Crystal; Space group; Functional; Highest polar longitudinal frequency [cm-1]
strontium zinc oxide SrZnO2; #62; r2SCAN meta-GGA; 654
sulvanite-type Cu3VTe4; -; r²SCAN and r²SCAN+rVV10; 295
Ca4AsPO; #107; r2SCAN meta-GGA; 487
nickel cobalt manganese fluoride NiCoMnF6; #102; r²SCAN+U and HSE06; 530